First-principles data

| crystal | system | functional | remark | result |
|---|---|---|---|---|
| SiH2F2 on Si-terminated TaSi2(10-12) | - | RPBE//rev-vdW-DF2 | the same calculation in rev-vdW-DF2 missed its lab check | adsorption energy ΔE_ads (exothermic negative) -0.13 eV; E_form (ref. HF(g), SiH4(g), H2(g)) -2.34 eV |
| MoOI4 adsorbed on Mo(321) | - | RPBE//rev-vdW-DF2 | the same calculation in rev-vdW-DF2 missed its lab check; some starts fell apart, so it may be short-lived | adsorption energy ΔE_ads (exothermic negative) -5.84 eV; formation energy taking Mo(s), HI(g), H2O(g) and H2(g) as the reference states -6.74 eV |
| adsorbed BF3 on the Si0.5Ge0.5(100)-2×1 surface with singly Cl-terminated dimers (one Cl per dimer atom) | intact molecule, surface coverage 0.82 nm^-2 | HSE06-D3//r²SCAN+rVV10 | not checked against measurements; one random arrangement of the alloy | adsorbate binding energy E_b (more negative = stronger binding) -0.15 eV |
| 1,3-dimethylimidazol-2-ylidene adsorbed on bare Cu2O(111) | intact molecule, surface coverage 0.81 nm^-2 | RPBE-D3//r²SCAN+rVV10 | at best metastable, as a reacted form is lower in r2SCAN+rVV10 | adsorbate binding energy E_b (more negative = stronger binding) -2.73 eV |
| HCl(ads) on Al-terminated CuAl2(001), θ phase | - | r²SCAN+rVV10//rev-vdW-DF2 | the same calculation in rev-vdW-DF2 missed its lab check; some starts fell apart, so it may be short-lived | adsorption energy ΔE_ads (exothermic negative) -0.23 eV |
| SiMeCl3 adsorbed on bare α-Al2O3(0001) | intact molecule, surface coverage 0.73 nm^-2 | rev-vdW-DF2//r²SCAN+rVV10 | not checked against measurements; at best metastable, as a reacted form is lower in r2SCAN+rVV10 | adsorbate binding energy E_b (more negative = stronger binding) -0.81 eV |
| AlMe2(OiPr) adsorbed on hydroxylated hexagonal La2O3(0001), with 10.0 OH per nm² | intact molecule, surface coverage 0.83 nm^-2 | ωB97M-V//r²SCAN+rVV10 | not checked against measurements; one of several forms of this termination; counts from the monomer, though the vapour can be largely dimers; the surface is metastable, as it has a lower form | adsorbate binding energy E_b (more negative = stronger binding) -2.96 eV |
| SOCl2 adsorbed on H-terminated Si(100)-(2×1) with one H per dimer atom | intact molecule, surface coverage 0.85 nm^-2 | ωB97M-V//r²SCAN+rVV10 | not checked against measurements; at best metastable, as a reacted form is lower in r2SCAN+rVV10 | adsorbate binding energy E_b (more negative = stronger binding) -0.40 eV |